First-principles data

compound & space group & system & theory & remark & result \\
\hline
orthorhombic barium disilicide & - & cesium replacing barium (11-fold site), Cs doping level: 6.25% & DFT (r2SCAN) & - & unit cell dimension a 9.027 Å; b lattice parameter 6.794 Å; c-axis lattice parameter 11.64 Å; ⟨d⟩ from the doped site to its 11 NNs 3.671 Å; ΔV/V (per-atom volumes) 0.897 % \\
CdCo$_{2}$F$_{6}$ (10-10) surface & P-31m & 4.5-Å-thick slab & hybrid DFT (HSE06) & - & VBM depth below vacuum 7.21 eV \\
BaGaP2O8 & C2/m & - & DFT (r2SCAN) & - & unit cell dimension a 8.112 Å; b lattice parameter 5.169 Å; c-axis lattice parameter 7.780 Å \\
RbKCaH4 & I4mm & (100) surface, 8.8 Å film & HSE12s & - & VBM depth below vacuum 4.73 eV \\
TaTe$_{2}$Br$_{2}$ (010) surface & C2/m & 12.5-Å-thick slab & hybrid DFT (HSE06) & - & calculated bandgap energy 0.00 eV \\
Ta2O5 & Cmmm & Ir substituting for Ta, 1 in 8 & SCAN+rVV10 & doubtful: differences from other cells or methods may come from unequal k-meshes, smearings or other settings & maximum site-projected spin moment 1.012 μB \\
SrGe$_{2}$As$_{2}$ & R-3m & - & DFT (r2SCAN) & doubtful: it includes the strain energy of another functional's geometry & ΔH$_{f}$ -0.47 eV atom⁻¹ \\
BaRhCu$_{2}$ (11-20) surface & R3m & 8.6-Å-thick slab & HSEsol+SOC & doubtful: it includes the strain energy of another functional's geometry & E$_{surf}$ 0.96 J/m2 \\
Nb$_{3}$S$_{4}$ & P6$_{3}$/m & platinum replacing niobium, on 1 of 12 sublattice sites & DFT-PBEsol & - & electronic DOS in a window of about ±0.4 eV centered on the Fermi energy 0.393 states/eV per atom \\
La$_{3}$Y$_{3}$ScSe$_{8}$ & R-3m & neutral yttrium-on-lanthanum antisite defect, 30-atom simulation cell, with respect to the elemental phases & DFT (r2SCAN) & - & E$_{form}$ 0.47 eV \\
YZrPSe (11-20) surface & R3m & 7.5-Å-thick slab & DFT (r2SCAN) & - & average nearest-neighbor distance 2.591 Å; distance between the top and bottom atomic planes of the slab 6.069 Å; minimum atomic pair distance r$_{min}$ 2.451 Å \\
Sc$_{4}$TiAs$_{5}$ & - & (100)-oriented film, around 8 Å thick, {310} surface in the parent cubic setting, substitutional Lu on the outermost Sc sites & hybrid DFT (HSE06) & - & calculated bandgap energy 0.00 eV \\